Simulation summary

r2SCAN gives La3Fe2Ge2N3 (I4/mmm, No. 139) an occupation n_4s per Ge atom of 1.3, a Ge 4s-band center vs. E_F (occupied states) of -8.90 eV, an occupation n_4p per Ge atom of 2.7, a Ge 4p-band center vs. E_F (occupied states) of -3.46 eV, an occupation n_2p per N atom of 4.0 and a N 2p-band center vs. E_F (occupied states) of -2.88 eV.